First-principles data

Q: What does rigid-ion Morse (force field) give for O8Si2SnTi (Imm2, #44)?
A: The configurational energy (Immm ordering taken as zero) is 18.54 meV atom⁻¹.

Q: What does PBE give for N3Sc2Y (C2/m, #12) (remark: doubtful: it includes the strain energy of another functional's geometry)?
A: The configurational energy (Immm ordering taken as zero) is -5.037 meV atom⁻¹.